| compound | space group | system | method | lattice strain Δd/d_0 of the (0001) planes [%] |
|---|---|---|---|---|
| Li2TaNbO6 | R-3 | -2.4% biaxial strain in the (0001) plane | GGA-PBEsol | 1.785 |
| rhombohedral BaTiO3 | R3m | -1.6% biaxial strain in the (0001) plane | GGA-PBE | 0.465 |
| rhombohedral In₂AlGaO₆ | No. 146 | -2% equibiaxial strain in (0001) | GGA-PBE | 1.542 |
| trigonal ScGe₂SbTe₅ | No. 156 | -2% equibiaxial strain in (0001) | rev-vdW-DF2 | 1.623 |